At the LDA on r²SCAN+rVV10 geometries level, a cubic ZrO₂ (111) slab model (space group P-43m, 5 cation layers, no substrate) (each face with 2 O exchanged for NH per 45 Å²) (remark: not checked against measurements; the film left that phase as it relaxed, and what it became depends on the search) shows an excess energy per surface area (mean of both faces, relative to the crystal and free NH3 and H2O at 0 K) of 2.036 J/m² and an energy relative to the bulk monoclinic (P21/c) phase and free NH3 and H2O at 0 K of 638.5 meV per cation.
According to LDA on r²SCAN+rVV10 geometries, a free-standing wurtzite (P6_3mc) ZnO(0001) slab with 5 cation layers (bare, faces named by its polarization as cut) (remark: not checked against measurements; the film left that phase as it relaxed, and what it became depends on the search) has an excess energy per surface area (mean of both faces, relative to the crystal) of 1.296 J/m², an energy relative to the bulk wurtzite (P63mc) phase of 292.6 meV per cation and a vacuum level at the polarization's positive face minus that at its negative face of -0.02 eV.
At the one-shot HSE06 on r²SCAN+rVV10 orbitals and geometries level, an isolated slab with 8 metal-atom layers built from bulk ferroelectric Pca21 HfO₂ in the (101) orientation (polar axis along c, 3 O replaced by NH on each surface per 36 Å² cell) (remark: not checked against measurements; includes the effect of the field from its faces' net charge; it may have no barrier to the lower form; only metastable) shows an excess energy per surface area (mean of both faces, relative to the crystal and free NH3 and H2O at 0 K) of 3.020 J/m², an energy relative to the bulk monoclinic (P21/c) phase and free NH3 and H2O at 0 K of 929.5 meV per cation and an energy change from the bare film (per O replaced by NH, taking up NH3 and giving off H2O, negative if favorable) of 0.825 eV.
According to one-shot HSE06 on r²SCAN+rVV10 orbitals and geometries, a free-standing (001) film of 2 cation layers cut from polar orthorhombic (Pca21) Hf0.5Zr0.5O2 (polar axis c, Hf and Zr in alternate planes, 1×2 cell, with 1 × (O²⁻ added on the positive face and O²⁻ taken off on the negative face) per 53 Å² cell, faces named by its polarization as cut) (remark: not checked against measurements; the film left that phase as it relaxed, and what it became depends on the search) has an excess energy per surface area (mean of both faces, relative to the crystal) of 1.080 J/m² and an energy relative to the bulk monoclinic (P21/c) phase of 957.6 meV per cation.